Computed values

When an O atom (bonded to 2 In and 1 Ga at 1.84 to 2.21 Å) in melt-quenched amorphous InGaZnO4 (quench rate 270 K/ps) (quenched structure 2, no defects) is calculated with LAK on r²SCAN geometries (remark: such values missed their lab check; a learned potential made the glass), the C_Q(¹⁷O) is 3.01 MHz.